Computed values

Within PBEsol ΔSCF on r²SCAN+rVV10 geometries, a Si atom (bonded to 3 Cl and Si, and to 2 O of the surface) of intact adsorbed Si2Cl6 on amorphous HfO2 with 6.7 OH per nm² (coverage 0.84 per nm²) (remark: not checked against measurements; one small patch, and a learned potential made the glass; at best metastable, as a reacted form is lower) is found to have a BE(Si 2p3/2) − BE(Si 2p3/2, Si bonded to 3 Cl and Si in Si₂Cl₆ gas) of -2.30 eV. Within HSE06 ΔSCF on r²SCAN+rVV10 geometries, a Si atom (in H5N2Si; bonded to 2 H and N, and to N of the surface) of the adsorbed product of the step N-SiH2Cl* + N2H4 → N-SiH2(NHNH2)* + HCl (earlier: SiH2Cl2 binds at N-H and loses Cl as HCl) on β-Si3N4(0001) with 6.0 NH2 and 6.0 NH per nm² (coverage 0.67 per nm²) (remark: not checked against measurements; the product may have lower forms) is found to have a Si 2p3/2 CLS (reference: Si bonded to 2 H and 2 Cl in SiH₂Cl₂ gas) of -3.63 eV.